formula & symmetry & system & theory & remark & result \\
\hline
Ge & Fd-3m, cubic & brittle cleavage on a (111) plane containing an interstitial hydrogen layer, Γ_H = 14.31 nm⁻² (2 per primitive 2D cell), cell charge q = 0, cleaved between atomic planes spaced by 2.46 Å & r2SCAN meta-GGA & the guests by themselves already part the crystal; on a k-mesh that may miss the band edges & calculated band-gap energy at an unrelaxed cleavage opening of 2.2 Å 0.58 eV \\
Si & Fd-3m, cubic & ordered alloy with boron at a site fraction x = 1/32 on the silicon sublattice, electrically neutral I-43m cell of Si31B, shear loading along [11-2] on (111), fully relaxed apart from the imposed shear & HSE06 on r2SCAN geometries & on a coarse k-mesh that may miss the band edges & band gap at the r2SCAN peak stress (highest occupied to lowest unoccupied level, zero if the solute adds carriers) 0.00 eV \\
AlN & P63mc, hexagonal & wurtzite phase, under pure shear stress on the (0001) plane in the [2-1-10] direction & r2SCAN meta-GGA & on a k-mesh that may miss the band edges & calculated band gap at 17.5% shear strain 4.28 eV; calculated band gap at 21% shear strain 4.14 eV; calculated band gap at 24.5% shear strain 4.02 eV; calculated band gap at 26.1% shear strain 3.97 eV; calculated band gap at 28% shear strain 3.93 eV; calculated band gap at 31.5% shear strain 3.89 eV \\
C & Fd-3m, cubic & under (110)[001] shear, all other stress components relaxed & r2SCAN meta-GGA & on a k-mesh that may miss the band edges & calculated band gap at 17.5% shear strain 1.60 eV; calculated band gap at 19.2% shear strain 0.78 eV; calculated band gap at 20.1% shear strain 0.20 eV \\
SiC & F-43m, cubic & under (111)[11-2] shear, all other stress components relaxed & r2SCAN meta-GGA & on a k-mesh that may miss the band edges & calculated band gap at 0% shear strain 1.72 eV; calculated band gap at 1.4% shear strain 1.59 eV; calculated band gap at 3.5% shear strain 1.40 eV; calculated band gap at 7% shear strain 1.08 eV; calculated band gap at 10.5% shear strain 0.77 eV; calculated band gap at 14% shear strain 0.47 eV \\
GaN & P63mc, hexagonal & wurtzite phase, under pure shear stress on the (0001) plane in the [1-100] direction & r2SCAN meta-GGA & on a k-mesh that may miss the band edges & calculated band gap at 35% shear strain 1.12 eV; calculated band gap at 35.9% shear strain 1.11 eV; calculated band gap at 36.8% shear strain 1.14 eV \\